Simulation summary

Calculations on P(CH3)3 adsorbed on Al/Cu-terminated θ-CuAl2(101) with r²SCAN+rVV10//rev-vdW-DF2 (remark: the same calculation in rev-vdW-DF2 missed its lab check on binding energies) yield an adsorption Gibbs free energy ΔG$_{ads}$(T, p) at T = 200 °C and p = 10 Pa, harmonic approximation of -0.21 eV, an adsorption Gibbs free energy ΔG$_{ads}$(T, p) at T = 300 °C and p = 10 Pa, harmonic approximation of 0.04 eV and an adsorption Gibbs free energy ΔG$_{ads}$(T, p) at T = 400 °C and p = 10 Pa, harmonic approximation of 0.28 eV.

With RPBE//rev-vdW-DF2, we obtain for HCHO* on Si/Ti-terminated Ti$_{5}$Si$_{3}$(0001) (remark: the same calculation in rev-vdW-DF2 missed its lab check on binding energies; the program warned about an electronic state) an adsorption Gibbs free energy ΔG$_{ads}$(T, p) at T = 200 °C and p = 10 Pa, harmonic approximation of -0.94 eV, an adsorption Gibbs free energy ΔG$_{ads}$(T, p) at T = 300 °C and p = 10 Pa, harmonic approximation of -0.68 eV and an adsorption Gibbs free energy ΔG$_{ads}$(T, p) at T = 400 °C and p = 10 Pa, harmonic approximation of -0.42 eV.